{"compound": "ThNbSi3", "space_group": "No. 194", "method": "the bands' velocities (r2SCAN, with PBEsol's spin-orbit correction)", "plasma energy in r2SCAN, with any correction for spin-orbit coupling [eV]": 3.11}
{"compound": "HfZr2Bi3", "space_group": "No. 63", "method": "r2SCAN meta-GGA", "formation energy [eV/atom]": -0.41}